DFT results

Formula & Space group & System & Theory & Remark & Result \\
\hline
Ba$_2$YFe$_3$O$_8$ & P4/mmm, No. 123 & (103) surface, top layer a half-occupied layer of O, then O and O & r2SCAN+U & - & moment within spheres of topmost atoms (Fe) 3.60 μB \\
ZnVO$_3$ & Cmcm, No. 63 & (010) surface, top layer O, then ZnV & r2SCAN+U & - & moment within spheres of topmost atoms (V) 0.69 μB \\
CoPd$_3$ & P4/mmm, No. 123 & (102) surface, top layer Pd, then CoPd & DFT (r2SCAN) & - & moment within spheres of topmost atoms (Pd) 0.29 μB; moment within spheres of topmost atoms (Co) 2.30 μB \\
MnCoAl$_2$ & P4/mmm, No. 123 & (110) surface, top layer a half-occupied layer of Al, then MnCo & DFT (r2SCAN) & - & moment within spheres of topmost atoms (Mn) 3.82 μB; moment within spheres of topmost atoms (Co) 0.60 μB \\
Sr$_2$La$_2$CoW$_2$O$_{12}$ & R-3m, No. 166 & (0001) surface, top layer Sr, then 3 O & r2SCAN+U & - & moment within spheres of topmost atoms (Co) 2.59 μB \\
TiTe & P63/mmc & (10-11) surface, ending in half a plane of Ti over Te & DFT (r2SCAN) & - & moment within spheres of topmost atoms (Ti) 0.94 μB \\
Ti$_3$W & Fm-3m, No. 225 & (110) surface, top layer Ti$_3$W, then Ti$_3$W & DFT (r2SCAN) & - & moment within spheres of topmost atoms (Ti) 1.02 μB; moment within spheres of topmost atoms (W) 0.41 μB \\
KNiPO$_4$·H$_2$O & Pmn2$_1$, No. 31 & (010) surface, top layer K, then O & r2SCAN+U & - & moment within spheres of topmost atoms (Ni) 1.71 μB \\
NaNd2IrO6 & P21/c & (010) surface, ending in O over O and Nd & DFT (r2SCAN) & 4f moments left out & moment within spheres of topmost atoms (Ir) 0.70 μB \\
Co$_3$Al$_2$B$_2$ & Cmmm, No. 65 & (061) surface, top layer B, then Co & DFT (r2SCAN) & - & moment within spheres of topmost atoms (Co) 1.12 μB \\
MnV$_2$O$_6$ & C2/c, No. 15 & (100) surface, top layer O, then O, V and O & r2SCAN+U & - & moment within spheres of topmost atoms (Mn) 4.06 μB \\
UAu$_2$Al & Pnma, No. 62 & (001) surface, top layer 2 Au, then UAl & DFT (r2SCAN) & - & moment within spheres of topmost atoms (U) 2.71 μB \\